Simulation summary

The Co_Nb + Nb_Co antisite pair in mu-Co7Nb6 (charge: 0) was studied in DFT (r2SCAN), where its energy to exchange two nearby atoms equals 0.58 eV.
Within r2SCAN+U, Sb and V on each other's sites in VSb2O5 (Pnma) (charge: 0) is found to have an energy to exchange two nearby atoms of 3.58 eV.
Within DFT (r2SCAN), the Al_Cu + Cu_Al antisite pair in tetragonal Al8Cu4Pr (I4/mmm, #139) (charge: 0) is found to have an energy to exchange two nearby atoms of 0.48 eV.
Mo and S on each other's sites in Mo2S3 (P21/m) (charge: 0) was studied in DFT (r2SCAN), where its energy to exchange two nearby atoms equals 6.06 eV.
Within DFT (r2SCAN), the Ge_Rh + Rh_Ge antisite pair in orthorhombic Ge2RhY (Immm, #71) (charge: 0) is found to have an energy to exchange two nearby atoms of 1.76 eV.
Within r2SCAN+U, the Ca_Mn + Mn_Ca antisite pair in cubic CaMn7O12 (charge: 0) is found to have an energy to exchange two nearby atoms of 2.24 eV.
Gd and La on each other's sites in LaGdHf2O7 (Imma) (charge: 0) was studied in DFT (r2SCAN), where its energy to exchange two nearby atoms equals -0.03 eV.
Hf and Ti on each other's sites in Hf2TiO6 (P42/mnm) (charge: 0) was studied in DFT (r2SCAN), where its energy to exchange two nearby atoms equals 0.01 eV.
Within DFT (r2SCAN), the Hf_Ti + Ti_Hf antisite pair in tetragonal HfN2Ti (I41/amd, #141) (charge: 0) is found to have an energy to exchange two nearby atoms of -0.03 eV.
The Ir_Ru + Ru_Ir antisite pair in orthorhombic IrO8Ru3 (Immm, #71) (charge: 0) was studied in DFT (r2SCAN), where its energy to exchange two nearby atoms equals 0.01 eV.
Within r2SCAN+rVV10, the S_Se + Se_S antisite pair in rhombohedral Ge2SSe (R3m, #160) (charge: 0) is found to have an energy to exchange two nearby atoms of -0.10 eV.
The Al_Mn + Mn_Al antisite pair in A-site-ordered perovskite Al4Mn3O12Y (charge: 0) was studied in r2SCAN+U, where its energy to exchange two nearby atoms equals 1.72 eV.
Within DFT (r2SCAN), the In_Ir + Ir_In antisite pair in orthorhombic BaIn4Ir (Pmma, #51) (charge: 0) is found to have an energy to exchange two nearby atoms of 2.10 eV.
The K_Pb + Pb_K antisite pair in rhombohedral Be2F8K2Pb (R-3m, #166) (charge: 0) was studied in DFT (r2SCAN), where its energy to exchange two nearby atoms equals 0.35 eV.
F and O on each other's sites in C20H20F6O4PS12 (P-1) (charge: 0) was studied in r2SCAN+rVV10, where its energy to exchange two nearby atoms equals 2.86 eV.
Bi and Nb on each other's sites in BiNbO4 (P-1) (charge: 0) was studied in DFT (r2SCAN), where its energy to exchange two nearby atoms equals 2.08 eV.
Within DFT (r2SCAN), the P_W + W_P antisite pair in orthorhombic P2W (charge: 0) is found to have an energy to exchange two nearby atoms of 4.58 eV.
Ge and Rh on each other's sites in Ba3Rh4Ge4 (I-43m) (charge: 0) was studied in DFT (r2SCAN), where its energy to exchange two nearby atoms equals 1.92 eV.
Lu and W on each other's sites in Lu6WO12 (R-3) (charge: 0) was studied in DFT (r2SCAN), where its energy to exchange two nearby atoms equals 1.87 eV.
Within DFT (r2SCAN), the Al_Mn + Mn_Al antisite pair in tetragonal Al5Mn3 (I4/mmm, #139) (charge: 0) is found to have an energy to exchange two nearby atoms of 0.20 eV.
The Ru_W + W_Ru antisite pair in hexagonal Ru3W (P-6m2, #187) (charge: 0) was studied in DFT (r2SCAN), where its energy to exchange two nearby atoms equals -1.13 eV.
The Al_Ga + Ga_Al antisite pair in chalcopyrite AlGaN2 (charge: 0) was studied in DFT (r2SCAN), where its energy to exchange two nearby atoms equals 0.03 eV.
C and O on each other's sites in Ag2CO3 (P21/m) (charge: 0) was studied in DFT (r2SCAN) (remark: ends as another defect, in which an exchanged atom lies far from the site that it was given), where its energy to exchange two nearby atoms equals 12.00 eV.
Within DFT (r2SCAN), the Ta_W + W_Ta antisite pair in cubic TaW3 (Fm-3m, #225) (charge: 0) is found to have an energy to exchange two nearby atoms of 0.03 eV.
The Ni_Si + Si_Ni antisite pair in alpha-Ni2O4Si (charge: 0) was studied in r2SCAN+U, where its energy to exchange two nearby atoms equals 3.17 eV.
Within DFT (r2SCAN), Ce and Ni on each other's sites in CeNi2 (Fd-3m) (charge: 0) is found to have an energy to exchange two nearby atoms of 1.52 eV.
Within DFT (r2SCAN), the Ga_Mn + Mn_Ga antisite pair in orthorhombic Ga6Mn2Zr3 (Pmmn, #59) (charge: 0) is found to have an energy to exchange two nearby atoms of 0.58 eV.
The Ti_Zn + Zn_Ti antisite pair in LiNbO3-type O3TiZn (R3c, #161) (charge: 0) was studied in DFT (r2SCAN), where its energy to exchange two nearby atoms equals 0.44 eV.
Within r2SCAN+rVV10, the S_Se + Se_S antisite pair in hexagonal MoSSe (P-6m2, #187) (charge: 0) is found to have an energy to exchange two nearby atoms of -0.13 eV.
Within DFT (r2SCAN), the Ge_Ti + Ti_Ge antisite pair in orthorhombic GeRu4Ti3 (Pmmm, #47) (charge: 0) is found to have an energy to exchange two nearby atoms of -0.63 eV.
The Sc_Sn + Sn_Sc antisite pair in tetragonal Pd12Sc3Sn (P4/mmm, #123) (charge: 0) was studied in DFT (r2SCAN), where its energy to exchange two nearby atoms equals -0.02 eV.
Fe and Sb on each other's sites in Ba3FeSbO7 (I4mm) (charge: 0) was studied in r2SCAN+U, where its energy to exchange two nearby atoms equals -0.88 eV.